compound; symmetry; theory; remark; highest-frequency Γ mode without LO–TO splitting [1/cm]
Ba8Sb4H2O; #139; r²SCAN+rVV10; "has imaginary modes; without LO-TO splitting"; 879
BaSbO2F; Cmcm; DFT-r2SCAN; "has imaginary modes; without LO-TO splitting"; 656
MgSeO4; #63; DFT-r2SCAN; without LO-TO splitting; 969
Fe4MnZnO8; #216; r²SCAN+U; without LO-TO splitting; 648
SrAlIrO6; P312; DFT-r2SCAN; "has imaginary modes; without LO-TO splitting"; 754
VBaO3; #1; r²SCAN+U; without LO-TO splitting; 712
Ca3IrC3N3; #176; DFT-r2SCAN; without LO-TO splitting; 1814
SnCu2Te3; #44; r²SCAN+rVV10; without LO-TO splitting; 189